Calculated properties

With r²SCAN, we obtain for the (11-20) surface of BaSrCl4 (R-3m) (5.0 Å film) an electron affinity of 1.22 eV.
With HSE, we obtain for a neutral S vacancy (next to 2 Cd and 4 Mg) in Mg2Cd2S3Se (Cmmm) (32-atom cell, from the pure elements) (remark: doubtful: it includes the strain energy of another functional's geometry) a formation energy of 3.47 eV.
Calculations on a (110)-oriented surface of Ir1 Nb8 (#139) (20.5 Å film) with r²SCAN yield a vacuum work function of 4.56 eV.
Calculations on a thin film exposing the (110) face of Ag1 Au1 Ta1 (about 8 Å thick, with Mg for the outermost Ag) with GGA-PBEsol yield a nearest-neighbor distance averaged over all atoms of 2.780 Å, a thickness excluding van der Waals radii of 6.384 Å and a shortest interatomic distance between a substituted site and the remainder of the film of 2.773 Å.
With HSE, we obtain for Br substituting for O (3-fold site) in HfNb3O6 (R-3) (1 in 24) a ΔE$_{sub}$ of 5.05 eV.
With PBEsol+DMFT, we obtain for Cd1 Cu1 Mg1 O6 Zn3 (#143) a calculated electronic band gap of 2.79 eV.
Calculations on Ga1 La2 Ni1 O6 (#12) with PBEsol+DMFT yield a largest long-lived d-shell local moment in the paramagnetic state of 0.886 μB and a max. instantaneous d moment of 1.385 μB.
Calculations on Ir1 Nb2 Si2 (#12) with HSE yield a density of states within about 0.4 eV of the Fermi energy of 0.327 states/eV per atom.
With HISS+SOC, we obtain for a (100)-oriented surface of Mg2 O3 Sr1 (#71) (10.0 Å film) an IP of 5.89 eV.
With r2SCAN+rVV10, we obtain for the neutral N interstitial (N$_{\mathrm{i}}$) in Hf2 Pt9 Ti1 (#123) (24-atom cell) a density of states within about 0.4 eV of the Fermi energy of 0.360 states/eV per atom.
Calculations on a (10-10)-oriented surface of Mo1 Ta2 (#164) (11.9 Å film) with r2SCAN+SOC (remark: doubtful: it includes the strain energy of another functional's geometry) yield a surface energy of 2.97 J/m2.
With r²SCAN, we obtain for a (10-11)-oriented surface of As2 O6 Sr1 (#193) (5.9 Å film) an IP of 7.38 eV.